Simulation summary

| Crystal | Symmetry | Case | Theory | ρ_calc [g/cm3] | Cohesion energy [eV atom⁻¹] | DOS at the Fermi level [per eV per atom] |
|---|---|---|---|---|---|---|
| Nb11WB12O | Amm2 | spin-paired calculation | r2SCAN | 7.98 | 7.00 | 0.266 |